compound & system & functional & remark & result \\
\hline
BH3 adsorbed on hydroxylated m-ZrO2(-111), 4.5 bridging OH nm⁻² & non-dissociative adsorption, θ = 0.75 nm⁻² & r2SCAN+rVV10 & a bond of the surface opens & adsorbate net charge from Bader analysis 0.05 e; ΔE_vac on adsorption 0.11 eV \\
the intermediate in the aqueous oxidation of the Ge-H bond of GeH(GeH3)F-H (a cluster model of germanium) by H2O2 & 3 further explicit waters, etchant at 1 mol/L, multistep oxidation; at this point: adduct & ωB97M-V/SMD//B3LYP-D4 & - & Wiberg index of the scissile Ge–H bond to the leaving group 0.94; net atomic charge of the germanium centre from intrinsic atomic orbitals 0.70 e; leaving H atom charge (IAO) -0.10 e; new-bond Ge–O Wiberg index 0.45 \\